aqueous conversion of [Cu(C4H2O4)(H2O)3] (square pyramidal, doublet, ligand bound by 2 carboxyl O) to [Cu(C4H2O4)(H2O)5] (octahedral, doublet, ligand bound by 1 carboxyl O), balanced by liquid water; ligand, in any protonation state: maleate by r2SCAN-D4/SMD//B3LYP-D4 with no outer waters (remark: not checked against measurements) → standard Gibbs energy change at 25 °C 16.4 kJ/mol
polar orthorhombic (Pca21) Hf0.5Zr0.5O2 with La on 12.5% of the cation sites and compensating vacancies on 3.12% of the O sites, (111) film at +2% biaxial strain, one quasi-random Hf14Zr14La4O62 cell, single domain, axis 1 the long one and 3 along the polarization as counted from fluorite by DFT (PBEsol) (remark: not checked against measurements; the polar phase is strongly distorted) → elastic constant C44 63 GPa, elastic constant C55 42 GPa, elastic constant C66 62 GPa
amorphous oxide of In and Ga in the atomic ratio 3:1, O atom (bonded to 3 In; 2.95 Å from the defect) at an O vacancy (charge +2; the missing O was bonded to 2 In and 1 Ga; nearest metals In at 2.1 Å, Ga at 2.4 Å, In at 2.8 Å, In at 3.1 Å and In at 3.5 Å) by LAK on r2SCAN geometries (remark: such values missed their lab check; a learned potential made the glass; includes a lasting rearrangement of the glass) → quadrupole coupling C_Q of ¹⁷O 5.83 MHz
free-standing (111) slab of nonpolar orthorhombic (Pbcn) Hf0.5Zr0.5O2 with 3 cation layers, indexed on a 4.9 × 5.7 × 5.2 Å cell, Hf and Zr in alternate planes, bare by r2SCAN+rVV10 (remark: this method missed its lab check; it may have no barrier to the lower form; only metastable) → change from the bulk in the spacing between cation layers 1 and 2 (counted from the face with the higher vacuum level) -0.3 %, change from the bulk in the spacing between cation layers 2 and 3 (counted from the face with the higher vacuum level) -0.2 %
HNMe2 adsorbed on hydroxylated wurtzite ZnO(10-10), with 3.0 terminal OH, 3.0 bridging OH and 3.0 H2O per nm², coverage 0.75 per nm², intact by r2SCAN+rVV10 → net Bader charge on the adsorbate 0.10 e, vacuum level shift on adsorption -0.29 eV
(CH3)3CNH2 adsorbed on Rh(111) by RPBE//rev-vdW-DF2 (remark: the same calculation in rev-vdW-DF2 missed its lab check) → adsorption energy (negative if bound) -0.32 eV, formation energy (against CH4(g), NH3(g) and H2(g)) 3.01 eV
Mn-doped Σ3 (111)[1-10] symmetric tilt grain boundary of fcc Cu, one solute atom per 0.66 nm² by r2SCAN meta-GGA (remark: only its sign was checked against measurements) → Rice-Wang change in the work of separation per solute atom (negative if embrittling) (solute at its most stable site on either fracture surface) -0.16 eV, change in the work of separation per area (solute at its most stable site on either fracture surface) -0.04 J/m²
amorphous In2O3, O atom (bonded to 4 In at 2.07 to 2.31 Å), defect-free, quenched sample 2 by r2SCAN with semicore states (remark: such values missed their lab check; a learned potential made the glass) → quadrupole coupling C_Q of ¹⁷O -2.83 MHz